Calculated properties

With MACE-MPA-0 (machine-learned potential), we obtain for NbSi2C3 (P3m1) (remark: without LO-TO splitting) a top zone-centre optical mode of 715 cm^-1.